1. outward H diffusion at the Al-terminated (110) surface of γ-TiAl, indices of the four-atom cell, the most weakly bound atom of an adsorbed layer of 10.2 H atoms/nm² (7 per cell), with the others left on the surface, from its most stable site 2.15 to 5 Å deep to that up to 2.15 Å deep: RPBE on rescaled rev-vdW-DF2 geometries (remark: not checked against measurements) overall barrier (without zero-point energy) 0.50 eV
2. α-AlF3(01-12) with one added AlF3 unit, ligand transfer F* + AlCl3 → Cl* + AlFCl2, which hands Cl to the added Al atom (originally bonded to 5 F), 1.92 nm² cell: ωB97M-V//r²SCAN+rVV10 (remark: r2SCAN+rVV10 missed its lab check on barriers; a higher saddle may lie on the way; a lower path may exist; a more strongly bound state lies off this path; the barrier may be largely the molecule's release from another site) overall barrier (largest rise from any state to a later one, desorption included) 2.52 eV
3. hydroxylated monoclinic HfO2 (-111) surface with 2.3 terminal OH/nm² and 2.3 bridging OH/nm², etch step *Hf + *OH + HF(g) + HF(g) → *Hf-F + HF(g) + H2O(g) (HF turning OH into H2O, with a second HF as the proton's relay), 1.31 nm^2 surface supercell: HSE06-D3(BJ)//r²SCAN+rVV10 (remark: not checked against measurements; a better way to the gas may need less; no saddle was found) overall barrier (largest rise from any state to a later one, desorption included) 2.28 eV
4. hydroxylated rutile SnO2(110) with 4.7 terminal OH and 4.7 μ-OH per nm², reaction O-H* + Sn(OtBu)4 → O-Sn(OtBu)3* + tBuOH (first ligand exchange), periodic surface cell, 1.29 nm²: rev-vdW-DF2//r²SCAN+rVV10 (remark: r2SCAN+rVV10 missed its lab check on barriers; no saddle was found; sensitive to the slab's thickness; the path ends above the lowest product, and the step's own rise may be far lower) overall barrier (largest rise from any state to a later one, desorption included) 0.54 eV
5. β-ZrF4(100) with one added ZrF4 unit, ligand transfer F* + HBr → Br* + HF, which hands Br to the added Zr atom (originally bonded to 6 F), 1.54 nm² cell: ωB97M-V//r²SCAN+rVV10 (remark: r2SCAN+rVV10 missed its lab check on barriers; a more strongly bound state lies off this path) overall barrier (largest rise from any state to a later one, desorption included) 0.71 eV
6. outward diffusive transport of N at the mixed Al–Ir termination of IrAl(110), weakest-bound N_ads of 3 per cell (5.9 atoms nm⁻²), starting 2.15–4.3 Å below the surface and ending in the first 2.15 Å below it, both at minimum-energy sites, coadsorbates staying on the surface: rev-vdW-DF2 (remark: not checked against measurements; the layer reconstructs the surface, and other reconstructions may be lower; a whole plane shifted sideways, so it may depend on the slab's size) overall barrier (without zero-point energy) 0.97 eV, zero-point correction to the barrier 0 eV, rate prefactor (300 °C) 5.2e+12 s⁻¹
7. monoclinic ZrO2(-111) hydroxylated to 4.5 bridging OH/nm², reaction O-H* + O-Zr(NEt2)3* → (O)2Zr(NEt2)2* + HNEt2 (later ligand exchange; following O-H* + Zr(NEt2)4 → O-Zr(NEt2)3* + HNEt2; the grafted Zr is bonded to two O of the surface), slab area 1.33 nm² per cell: RPBE//r²SCAN+rVV10 (remark: r2SCAN+rVV10 missed its lab check on barriers; other bonds change too; the path ends above the lowest product, and the step's own rise may be far lower) overall barrier (largest rise from any state to a later one, desorption included) 0.67 eV
8. SiO2(101) (α-cristobalite, 4.9 Cl/nm²), etch step (*O)3SiCl + HF(g) + NH3(g) → (*O)2SiClF + *OH + NH3(g) (HF breaking the Si-O back bond, with NH3 as the proton's relay), supercell cross-section 1.63 nm²: HSE06-D3(BJ)//r²SCAN+rVV10 (remark: r2SCAN+rVV10 missed its lab check on barriers; a better way to the gas may need less) overall barrier (largest rise from any state to a later one, desorption included) 1.15 eV
9. (0001) surface of fluorinated α-Al2O3, 15.3 F atoms/nm², ligand transfer F* + TiCl4 → Cl* + TiFCl3, which hands Cl to a top Al atom (originally bonded to 3 O and 3 F; already with 1 Cl in place of as many F), 1.37 nm^2 surface supercell: r²SCAN+rVV10 (remark: this method missed its lab check on barriers; a higher saddle may lie on the way; a surface atom is also pulled from its site; the product has a lower form) overall barrier (largest rise from any state to a later one, desorption included) 2.69 eV
10. bare InP(110), etch step *PH2 + *PH → *P + PH3(g) (PH3 forming from PH2 and a neighbouring PH; once the site has reacted with 3 HF), 1.47 nm² cell: r²SCAN+rVV10 (remark: not checked against measurements; a better way to the gas may need less; a higher saddle may lie on the way; the initial surface may have a lower form; the reference surface relaxed to a lower form; the saddle covers only a later part of the step) overall barrier (largest rise from any state to a later one, desorption included) 2.02 eV
11. Cl in-diffusion at Al/Sc-terminated Al3Sc(111), θ = 1.1 Cl atoms nm⁻², penetration from the preferred surface site to the preferred site 2.15–4.3 Å deep: rev-vdW-DF2 (remark: not checked against measurements; the saddle leads to a state with a displaced host atom) overall barrier (without zero-point energy) 5.01 eV, zero-point correction to the barrier 0.01 eV
12. outward diffusive transport of F at the mixed Al–Co termination of CoAl(110), least strongly bound atom of the F adlayer (4.4 nm⁻², 3 per cell), from its lowest-energy site within 2.15 Å below the surface to its lowest-energy adsorption site, other adatoms remaining on the surface: RPBE on rescaled rev-vdW-DF2 geometries (remark: not checked against measurements) overall barrier (without zero-point energy) 0.06 eV
13. inward hopping of F at the Ru (0001) facet, the most weakly bound atom of an adsorbed layer of 5.2 F atoms/nm² (3 per cell), with the others left on the surface, from its most stable site on the surface to that 2.15 to 4.3 Å deep: RPBE on rescaled rev-vdW-DF2 geometries (remark: not checked against measurements; the saddle leads to a state with a displaced host atom; the saddle leads to a state with another adatom moved) overall barrier (without zero-point energy) 7.62 eV
14. near-surface H out-diffusion in W(100), θ_H = 1.2 nm⁻², IS: lowest subsurface minimum at depth ≤ 2.15 Å, FS: lowest on-surface minimum: r²SCAN+rVV10 on rescaled rev-vdW-DF2 geometries (remark: the same calculation in rev-vdW-DF2 missed its lab check) overall barrier (without zero-point energy) 0.00 eV
15. fluorinated (111) surface of bixbyite Y2O3 (9.3 F per nm²), etch step *YF2 + *O + HF(g) + H2O(g) → *YF2-F + *O-H + H2O(g) (HF splitting its H-F bond over YF2 and O, with H2O as the proton's relay), initial Y coordination: O at 2.20, O at 2.22, O at 2.28, O at 2.33, F at 2.29, F at 2.38 Å, lateral cell area 1.94 nm²: rev-vdW-DF2//r²SCAN+rVV10 (remark: not checked against measurements; no saddle was found; the barrier from the intact adsorbed state is unknown; the surface has many forms, and lower ones may exist) overall barrier (largest rise from any state to a later one, desorption included) 0.56 eV
16. outward diffusion of B at the Rh(110) surface, 1.6 B atoms/nm², from its most stable site 2.15 to 4.3 Å deep to that up to 2.15 Å deep: BEEF-vdW on rescaled rev-vdW-DF2 geometries (remark: not checked against measurements) overall barrier (without zero-point energy) 1.77 eV